Computed values

aqueous cleavage of the Sn-O bond of Sn(CH3)(OH)2-OSn(OH)2CH3 (a cluster model of a tin-oxo resist) by water, 3 extra explicit H2O, pure water, hydrolysis reaction by PBE0-D3(BJ)/SMD//B3LYP-D4 (remark: this method missed its lab check; the change with temperature is unreliable; the metal has fewer neighbors than in many solids, so may react far more easily than its film; the metal may hold too few waters; ωB97M-V's barriers on metals are below measured ones; forms with a further bridge, which can be much lower, were left out) → base-10 logarithm of the per-bond Eyring rate (s⁻¹) in neat water at 80 °C 8.8, base-10 logarithm of the per-bond Eyring rate (s⁻¹) in neat water at 160 °C 7.9
hydroxylated (-111) surface of monoclinic HfO2 with 2.3 terminal and 2.3 bridging OH groups per nm², C atom (bonded to H, 2 C and Ru; one of 4 alike) of intact adsorbed tricarbonyl(1,3-cyclohexadiene)ruthenium, adsorbed at an areal density of 0.76/nm² by PBEsol ΔSCF on r²SCAN+rVV10 geometries (remark: not checked against measurements) → core-level C 1s binding-energy shift (relative to C bonded to H, 2 C and Ru in gaseous Ru(chd)(CO)3, 1.43, 1.51 and 2.22 Å from its heavy neighbours) -0.25 eV
amorphous SiO2 (densified), one NO molecule, single-cell bottleneck in a ring containing 9 silicon and 9 oxygen atoms, center-to-nearest-atom distance 2.04 Å in the pristine glass, closest approach 2.23 Å between N and O, evaluated at the transition state by r²SCAN+rVV10 (remark: the glass is a bond-switching model; the search can miss sites where the gas takes an electron or reacts) → net Bader charge on the molecule -0.09 e, ratio of the molecule's spin magnetic moment to its gas-phase value 0.97, molecular bond length d 1.171 Å, greatest distance moved by any atom of the glass 0.41 Å, host strain energy 0.61 eV
In-Ga-Zn oxide (amorphous, 1:3:6 metal atomic ratio), O atom (bonded to 1 In, 1 Ga and 2 Zn; 3.37 Å from the defect) at an O vacancy (charge +2; the missing O was bonded to 1 Ga and 3 Zn; nearest metals Zn at 2.1 Å, Ga at 2.3 Å, Zn at 2.5 Å, Zn at 2.6 Å and Zn at 3.1 Å) by r²SCAN (remark: such values missed their lab check; a learned potential made the glass; includes a lasting rearrangement of the glass) → ¹⁷O quadrupolar coupling constant C_Q -2.87 MHz, quadrupolar asymmetry parameter η_Q 0.22
interstitial C at the asymmetric 52.2° grain boundary (3 -4 0)/(2 -11 10) (Σ75) in fcc Rh, site ranked 1 of 141 from the most stable by a learned potential, 0.92 solute atoms per nm² by LAK + Landauer transport (remark: the same calculation in r2SCAN missed its lab check on pure metals' clean boundaries) → excess specific resistance relative to the clean boundary 0.001 fΩ m², resistance–area product (RA) 0.404 fΩ m², average electron reflection coefficient, incident from the (3 -4 0) grain 48.8 %, average electron reflection coefficient, incident from the (2 -11 10) grain 48.4 %, Landauer–Büttiker conductance per unit area 1.204 ×10¹⁵ S/m²
amorphous InGaZnO4 of low density (5.24 g/cm³), O atom (bonded to 1 Ga and 2 Zn; 3.27 Å from the defect) at interstitial H (charge +1; as a hydroxyl; nearest metals Ga at 2.4 Å, Zn at 2.7 Å, Zn at 2.9 Å, Zn at 2.9 Å and Ga at 3.1 Å) by HSE06 on r²SCAN geometries (remark: such values missed their lab check; a learned potential made the glass) → ¹⁷O quadrupolar coupling constant C_Q 5.39 MHz
fluorinated α-Al2O3(0001), with 10.2 F per nm², ligand transfer F* + Hacac → acac* + HF, which hands acac to a top Al atom (originally bonded to 2 O and 2 F), 1.37 nm² cell by ωB97M-V//r²SCAN+rVV10 (remark: not checked against measurements; the starting site has a lower form) → binding energy of the reactant on the surface before reaction (negative if bound) -1.92 eV, E_rxn, isolated reactants to isolated products -1.34 eV, reaction energy before product desorption, relative to the separated reactants -1.80 eV, energy of the desorbed gaseous product relative to its adsorbed state 0.46 eV
TlCu2Te2 in I4/mmm, No. 139, structure optimized with r2SCAN by GGA-PBEsol → areal ballistic conductance for transport normal to the (001) plane 0.135 ×10¹⁵ S/m², areal ballistic conductance for transport normal to the (100) plane 0.352 ×10¹⁵ S/m², areal ballistic conductance for transport normal to the (110) plane 0.374 ×10¹⁵ S/m², areal ballistic conductance for transport normal to the (101) plane 0.343 ×10¹⁵ S/m², areal ballistic conductance for transport normal to the (111) plane 0.369 ×10¹⁵ S/m²
surface dissociation step CH3C(CH)CH2* + * → CH3C(CH)CH* + H* on Al/Rh-terminated RhAl(110) by r²SCAN+rVV10//rev-vdW-DF2 (remark: not checked against measurements) → Δ_rE for separately adsorbed species 0.03 eV
GaP, O interstitial (O_i), neutral point defects, number density 1·10²⁰ cm⁻³ by HSE06 (partly with r²SCAN force constants) + T-matrix and Boltzmann transport (remark: the same calculation in r2SCAN missed its lab check; rough, as an atom is too loosely held to be harmonic) → average phonon-defect relaxation rate 1/τ at 0.5 THz, force-constant change only 0.0022 ns⁻¹, average phonon-defect relaxation rate 1/τ at 1 THz, force-constant change only 0.060 ns⁻¹, average phonon-defect relaxation rate 1/τ at 1.5 THz, force-constant change only 2.6 ns⁻¹, average phonon-defect relaxation rate 1/τ at 2 THz, force-constant change only 37 ns⁻¹, average phonon-defect relaxation rate 1/τ at 3 THz, force-constant change only 43 ns⁻¹
amorphous In-Ga-Zn oxide (In:Ga:Zn = 3:2:1), O atom (bonded to 3 In and 1 Zn; 2.48 Å from the defect) at interstitial H (charge -1; as H on metal; nearest metals Ga at 1.8 Å, In at 2.0 Å, Zn at 2.4 Å, In at 2.5 Å and Ga at 2.8 Å) by r²SCAN (remark: such values missed their lab check; a learned potential made the glass; usually not the lowest form at this charge; includes a lasting rearrangement of the glass) → ¹⁷O quadrupolar coupling constant C_Q -2.28 MHz, quadrupolar asymmetry parameter η_Q 0.06
monoclinic ZrO2, space group P21/c, with Y on 6.25% and Ta on 6.25% of cation sites, zero pressure, one Zr28Y2Ta2O64 SQS by HSE (remark: not checked against measurements) → shortest lattice parameter of the pseudocubic cell 5.157 Å, intermediate axis length of the pseudocubic unit cell 5.201 Å, longest pseudocubic lattice parameter 5.331 Å
clean Mo(110), ordered monolayer of the carboxylic acid C5H10O2 (R-COOH → RCOO* + ½ H2, R = butyl), 4.77 molecules per square nanometre, with 1 in the computational cell by rev-vdW-DF2 (remark: this kind of calculation missed its lab check; a carboxylate has bent over, and binds through its carbon too) → film thickness from the topmost atom of the uncoated substrate to the topmost atom of the monolayer, ignoring hydrogen 6.0 Å
barium-doped ZrO2 in the polar Pca2_1 phase, Ba on 3.12% of cation sites with compensating V_O on 1.56% of O sites, ε_xx = ε_yy = +3% referred to the polar phase's (111) plane, this phase's own lowest-energy orientation, one SQS realization, Zr31BaO63 by HSE06 on r²SCAN+rVV10 geometries (remark: not checked against measurements) → E_HOMO − E_HOMO(polar Pca2_1 film), anion-aligned 0.00 eV, ΔE_CBM vs polar Pca21 film (anion alignment) 0.00 eV
one W atom on free-standing monolayer 1H-WSe2 with one Se vacancy in the upper face, at the transition state for passing through by r²SCAN+rVV10 → z − z_mid, with z_mid the mid-plane of the sheet -2.53 Å, electrons lost by W according to Bader charge analysis 0.65 e, m_Hirshfeld(W) 2.65 Bohr magnetons, total spin moment M_tot 4 Bohr magnetons, nearest-neighbor W–Se distance 2.34 Å, smallest W···W distance 2.66 Å
SiN:H (amorphous, H content 20 at.%, model Si44N62H26), one N2 molecule by r²SCAN+rVV10 (remark: not checked against measurements; the glass is a bond-switching model; for the intact gas, which may also react with the glass) → binding energy at the deepest site in the host (free gas as zero, negative if bound, median across 5 cells) 0.10 eV, E_sol + ΔZPE (lowest-energy site, free-gas reference, negative if bound, median of 5 cells) 0.15 eV
the aqueous cleavage of the Ta-N bond of TaO(OH)2-NHTaO(OH)2 (a cluster model of the oxidised surface of a nitride of Ta) by H3PO4, 3 further explicit waters, etchant at 1 mol/L, a path on which the metal first binds the new group by PBE0-D3(BJ)/SMD//B3LYP-D4 (remark: this method missed its lab check; includes the metal's uptake of water; the metal may hold too few waters; forms with a further bridge, which can be much lower, were left out) → complexation free energy at 25 °C (reactant complex minus separated reactants) -81.2 kJ/mol, Gibbs free energy of the first transition state (Ta-O bond formation) relative to the separated reactants at 25 °C -62.0 kJ/mol, Gibbs free energy change from the separated reactants to the bond-intact intermediate bearing a new non-water ligand on the metal center at 25 °C -109.4 kJ/mol, free energy of the second transition state (Ta–N bond breaking) relative to the isolated reactants at 25 °C -71.7 kJ/mol, Gibbs energy ΔG of the post-reactive complex relative to the reactants at infinite separation (25 °C) -157.0 kJ/mol
clean W(110), reaction [CHO2]* + MoCl5 → Cl* + [CHO2]MoCl4* at a full inhibitor layer of HCOOH (bound by HCOOH → CHO2* + ½ H2; 7.4 per nm²), 1.48 nm² supercell by r²SCAN+rVV10 → reacting Mo–O bond distance at the saddle point 2.67 Å, reacting Mo–Cl bond distance at the saddle point 2.31 Å, reacting Cl–W bond distance at the saddle point 5.42 Å, reacting O–W bond distance at the saddle point 3.23 Å
clean Ru(0001), reaction [C2H3O2]* + RuCp2 → C5H5* + [C2H3O2]Ru(C5H5)* (RuCp2 = bis(cyclopentadienyl)ruthenium) at a full inhibitor layer of acetic acid (bound by AcOH → C2H3O2* + ½ H2; 7.6 per nm²), supercell area 1.57 nm², p_gas = 10 Pa by transition-state theory on r²SCAN+rVV10 (remark: not checked against measurements; from a constrained structure, not a true saddle; with estimated vibrations) → Arrhenius parameter E_a for the rate constant from the adsorbed state at 250 °C 5.89 eV, log10 of the frequency factor for reaction of the adsorbed molecule in s⁻¹ at 250 °C 12.1, common logarithm of the forward reaction rate coefficient (per second, from the adsorbed state) at 250 °C -44.7, lg of the reactive collision probability at the surface at 250 °C -58.4
Cu in Fm-3m, free-standing 0.89 nm thick (100) film, 5 atomic layers by PBEsol on rescaled r²SCAN geometries (remark: this method missed its lab check on elements' work functions) → work function 4.59 eV
In_B defect in a freestanding h-BN monolayer by HSE (remark: the conduction band edge is a weakly bound state; such values missed their lab check) → (−/0) thermodynamic transition level below the conduction band edge 2.55 eV
gas-phase dissociative electron attachment e⁻ + MgH(OEt) → MgH + OEt⁻ by CCSD(T)//ωB97X-D3(BJ) (remark: not checked against measurements) → 0 K thermochemical limit for the reaction 2.62 eV
SiHI* → SiI* + H* on the Si-terminated TaSi2(10-12) surface by rev-vdW-DF2 (remark: this method missed its lab check) → forward activation barrier from the adsorbed reactant 0.02 eV
amorphous Si3N4 with 4.3 NH2 and 4.3 NH per nm², reaction Mo(CO)6 → MoC6O6(NH2)* (in which the surface's Si-N bond parts, with what it took from the surface in brackets) at a full inhibitor layer of butyltrihydroxysilane (bound by Si(nBu)(OH)3 + NH2* → SiC4H11O3* + NH3; 3.4 per nm²), less one molecule per cell,, 1.16 nm² cell, gas at 10 Pa by transition-state theory on HSE06-D3(BJ)//r²SCAN+rVV10 (remark: not checked against measurements; its edge-sharing tetrahedra may be unusually reactive; one patch of a glass that a learned potential made; the reference layer relaxed to a lower form; the slab has a lower form; with estimated vibrations) → common logarithm of the forward reaction rate coefficient (per second, from the adsorbed state) at 250 °C -9.0
gas-phase reaction Ti(N(CH3)2)2Cl2 → TiH(N(CH3)2)Cl2 + CH3NCH2 by optB88-vdW//PBE0-D3(BJ) (remark: not checked against measurements) → molar enthalpy of reaction at 298 K 217.6 kJ/mol
t-ZrO2 (P42/nmc), σ = 0 by r²SCAN+rVV10 → average effective coordination number of Zr 6.7, mean bond length of zirconium atoms 2.156 Å, average effective coordination number of O 3.3, mean bond length of oxygen atoms 2.156 Å
gaseous TiCl(NH2)⁺, cation of: amidochlorotitanium by ωB97M-V//ωB97X-D3(BJ) → ground-state multiplicity 2
titanium-doped tetragonal-phase HfO2 (P42/nmc), doping level 6.25% of cation sites, ε_xx = ε_yy = +3% referred to the polar phase's (111) plane, this phase's own lowest-energy orientation, one SQS realization, Hf30Ti2O64 by r²SCAN (remark: not checked against measurements; the tetragonal cell is distorted, and is tetragonal only on average) → direction-averaged optical permittivity 4.75
Hf(NH2)I2 on the Hf/N-terminated (100) surface of HfN by rev-vdW-DF2 → total net Bader charge summed over the adsorbate atoms -0.54 e, adsorption-induced work function shift Δφ for a surface area of 1.03 nm² per adsorbate 0.62 eV, wavenumber of the stiffest harmonic adsorbate mode 3408 cm⁻¹
Al2O3 on InGa3Zn2O8 (both amorphous), Ga vacancy with added 2 H (charge -1; 2.4 Å into the amorphous InGa3Zn2O8 from the interface; nearest its centre are H at 1.2 Å, H at 1.3 Å and O at 1.6 Å) in a stack by PBEsol on HSE06 geometries (remark: atoms' shifts narrowly missed their lab check; one small model of the interface; includes a wider rearrangement of the stack) → defect-induced initial-state O 1s CLS of a single atom at 2.8 Å from the centre of the defect -1.15 eV, defect-induced initial-state Zn 2p CLS of a single atom at 3.1 Å from the centre of the defect -0.02 eV, defect-induced initial-state In 3d CLS of a single atom at 3.3 Å from the centre of the defect 0.02 eV, defect-induced initial-state Ga 2p CLS of a single atom at 3.4 Å from the centre of the defect -0.16 eV, defect-induced initial-state O 1s CLS of a single atom at 3.5 Å from the centre of the defect -0.21 eV, defect-induced initial-state Al 2p CLS of a single atom at 3.5 Å from the centre of the defect -0.35 eV
atomic H adsorbed on hydroxylated rutile SnO2(110), with 4.7 terminal OH and 4.7 bridging OH per nm², areal density of adsorbates: 0.78 nm⁻² by rev-vdW-DF2//r²SCAN+rVV10 (remark: not checked against measurements; a self-trapped state could be lower; the gap nearly closes, so it's sensitive to the cell and method; depends on the slab's thickness; a bond of the surface opens) → E_slab+ads − E_slab − E_ads,free -2.95 eV, adsorption energy E_ads, with ½ E(H2) as the adsorbate reference -0.52 eV
gaseous SnO2⁻, doublet, anion of: tin dioxide by ωB97X-D3(BJ) → energy of zero-point vibrations 0.097 eV